First-principles data

When an O atom (bonded to Mo) of intact adsorbed MoOCl4 on clean m-ZrO2(-111) (θ = 0.75 nm⁻²) is calculated with r²SCAN ΔSCF on r²SCAN+rVV10 geometries (remark: its lab check passed, but had no case like this; partly dissociated, with a bond stretched by over 18%), the O 1s core ionization energy (relative to the vacuum level of the surface with no adsorbate, calibrated using one experimental peak) is 536.60 eV, the O 1s chemical shift referenced to the substrate's own O 1s line is 1.45 eV, the initial-state contribution to the O 1s core-level shift relative to the substrate peak is 1.79 eV and the screening component of the substrate-referenced oxygen 1s binding-energy shift is -0.34 eV.
When the etch reaction 1/2 Ga2O3(s) + 3 HCl(g) + 2 PEt3(g) → GaCl3(PEt3)2(g) + 1.5 H2O(g) of Ga2O3 in its bulk form (space group C2/m) is calculated with HSE06-D3(BJ)//r²SCAN+rVV10 (remark: only r2SCAN+rVV10 has a lab check's verdict), the overall reaction energy per removed atom is -2.58 eV.
When a free-standing 2 nm diameter [110] nanowire of WSi2 (space group I4/mmm) (106 atoms per repeat, as W36Si70, 300 K, current along the wire) is calculated with RPBE on rescaled r²SCAN geometries (remark: not checked against measurements), the Sharvin conductance at a Fermi-level offset of -0.2 eV is 7.88 G₀, the Sharvin conductance at a Fermi-level offset of -0.1 eV is 7.33 G₀, the Sharvin conductance at a Fermi-level offset of +0.1 eV is 11.4 G₀ and the Sharvin conductance at a Fermi-level offset of +0.2 eV is 11.5 G₀.
We ran RPBE//r²SCAN+rVV10 on the reaction AlMe2(OiPr) → AlMe(OiPr)* + Me* (dissociative adsorption) on clean Co(0001) (surface cell area 0.84 nm²) (remark: r2SCAN+rVV10 missed its lab check on barriers; a higher saddle may lie on the way; the saddle covers only a later part of the step; the saddle covers only part of the step) and found that its reverse activation energy is 0.17 eV.
We ran HSE06 ΔSCF on r²SCAN+rVV10 geometries on a Zn atom (bonded to 2 C, and to O and Hf of the surface) of intact adsorbed ZnMe2 on hydroxylated monoclinic HfO2(-111) surface (2.3 terminal OH/nm², 2.3 bridging OH/nm²) (θ = 0.76 nm⁻²) (remark: not checked against measurements) and found that its core-level Zn 2p3/2 binding-energy shift (relative to Zn bonded to 2 C in gaseous ZnMe2) is -1.86 eV.
We ran r²SCAN molecular dynamics on the recoil ejection of H from the surface of Ge(100)-(2×1), with one OH and one H on each dimer, and every OH on the same side of the row (kick along the outward normal to the H atom, which has 1 H-Ge bond to the surface and lies 0.66 Å below the highest atom, 1.28 nm² cell at 0 K) (remark: this method missed its lab check on differences between elements' cohesive energies) and found that its Eth for recoil ejection is 3.22 eV and its threshold recoil energy divided by the unrelaxed removal energy is 1.02.
When vacancy-mediated Rh diffusion in MoSi2 (space group I4/mmm) (substitutional on the Mo site, paired with V_Mo) is calculated with DFT (r2SCAN), the Bader charge of Rh in the lowest-energy configuration is -0.76 e, the magnetic moment of the rhodium atom in the minimum-energy configuration is 0 μB, the defect relaxation volume in the ground state is -4.0 Å³, the closest Rh-Si contact in the lowest-energy structure is 2.60 Å and the closest Rh-Mo contact in the lowest-energy structure is 3.16 Å.
We ran rev-vdW-DF2//r²SCAN+rVV10 on the etch step *RuO + *Cl → RuOCl(g) (the Ru is an adatom, and takes Cl from the terrace) on Ru(10-10) with 1.1 Cl per nm² on its terrace (0.92 nm² cell) (remark: not checked against measurements; its electronic state is in doubt; r2SCAN+rVV10's magnetism here may be an artefact; the saddle may be that of another motion) and found that its Ea is 0.45 eV and its reverse barrier from the adsorbed products is 0.45 eV.
We ran hybrid DFT (HSE06) on substitutional Ti on the Al site neighboring substitutional Ge on the Al site in wurtzite AlN (space group P63mc) (ground-state configuration in each charge state) (remark: the pair may not be bound; its two charges lie on unlike sites or axes; not checked against measurements) and found that its (2+/+) defect level above the top of the valence band is 2.89 eV, its pressure dependence of the (+2/+1) level above EV, d(ET − EV)/dP is 9 meV/GPa and its pressure coefficient of EC − ε(+2/+1) is 35 meV/GPa.
We ran DFT (r2SCAN) on an O atom (bonded to 3 In and 2 Zn; 3.43 Å from the defect) at interstitial H (charge +1; as a hydroxyl; nearest metals Zn at 2.5 Å, In at 2.6 Å, In at 2.6 Å, In at 3.3 Å and Zn at 3.4 Å) in amorphous indium gallium zinc oxide with an atomic ratio of In:Ga:Zn = 4:1:1 (remark: not checked against measurements; a learned potential made the glass; without the cell's charged background, about 0.2 eV higher per unit of positive charge; with the core hole its sign may differ) and found that its initial-state ΔBE(O 1s) vs. the O mean in the defect-free film is -0.44 eV and its initial-state contribution to the O 1s binding energy shift, referenced to the same atom with no defect present is 0.03 eV.
We ran transition-state theory on HSE06-D3(BJ)//r²SCAN+rVV10 with a ωB97M-V cluster correction on the reaction O-SiH2(NEt2)* + NH2 → O-SiH2(NEtCHMe)* + NH3 (hydrogen abstraction by a radical; following O-H* + SiH2(NEt2)2 → O-SiH2(NEt2)* + HNEt2; the grafted Si is bonded to one O of the surface) on SiO2(101) (α-cristobalite, 4.9 single silanols/nm²) (1.63 nm² surface cell) (remark: not checked against measurements; depends by tenths of an eV on whether the radical is hydrogen-bonded; depends on whether the radical takes a hydrogen bond) and found that its log10 k for the surface reaction of the adsorbed reactant (k in s⁻¹, 300 °C) is 8.8 and its log10 k for the surface reaction of the adsorbed reactant (k in s⁻¹, 400 °C) is 9.4.
When Br migration by the interstitial mechanism in MoN (space group Pnma) (at rest Br takes a site of N and pushes that atom out, in the slowest direction, along [001]) is calculated with PBEsol + harmonic transition-state theory on rescaled r²SCAN geometries and vibrations (remark: not checked against measurements; the small cell strains the interstitial, raising its energy; the small cell strains the saddle, raising its energy; the barrier along one axis is at rougher settings; one hop wasn't confirmed by a DFT saddle, so a barrier may be higher; a lower path may have been missed; most of the impurity would be trapped at vacancies, so a measured diffusivity would be lower), the log10 of the diffusion coefficient in m²/s at 100 °C is -76.0, the log10 of the diffusion coefficient in m²/s at 400 °C is -45.0, the log10 of the diffusion coefficient in m²/s at 800 °C is -30.6, the diffusion Ea (local Arrhenius slope, 400 °C) is 5.15 eV and the log10 of the diffusion pre-exponential factor D0 (m²/s) at 400 °C is -6.4.
When a surface Cu atom (bonded to H and 9 Cu; 0.1 Å above the adsorbate-free surface's top heavy atom; one of 3 alike) beside the adsorbed product of the step H2O → OH* + H* (H2O dissociates at a bond to H) on clean Cu(111) (θ = 1.14 nm⁻²) is calculated with r²SCAN+rVV10 (remark: the product may have lower forms), the length of the Cu–H bond is 1.74 Å, the d_min(Cu–Cu) is 2.47 Å and the longest Cu–Cu bond length is 2.57 Å.
When the homogeneous gas-phase step V(N(CH3)2)4 + OH ⟶ H2O + V(CH3NCH2)(N(CH3)2)3 is calculated with ωB97M-V//ωB97X-D3(BJ) (remark: this method missed its lab check on transition metals' reaction enthalpies; a ground state's spin is unsure), the ΔH_rxn at 298 K is -167.6 kJ mol⁻¹, the ΔrG(100 °C, 1 bar) is -180.0 kJ mol⁻¹, the ΔrG(200 °C, 1 bar) is -182.9 kJ mol⁻¹, the ΔrG(300 °C, 1 bar) is -185.7 kJ mol⁻¹ and the ΔrG(400 °C, 1 bar) is -188.3 kJ mol⁻¹.
We ran binary-encounter-Bethe (BEB) theory on G0W0 levels//ωB97X-D3(BJ) on gaseous GeCl4(NMe3) (name: tetrachloro(trimethylamine)germanium) (remark: this method missed its lab check) and found that its maximum total electron ionization cross section σ_max is 28.2 Å².
When C2H5-precovered Ir(111) (4.8 C2H5 per nm²) with adsorbed Zn(C2H5)2 (1.03 nm² surface supercell) is calculated with RPBE//rev-vdW-DF2 (remark: the same calculation in rev-vdW-DF2 missed its lab check on clean surfaces; it may split as it lands; an adsorbed state may be short-lived), the change in adsorption energy relative to the clean surface (positive = weaker binding) is 1.29 eV.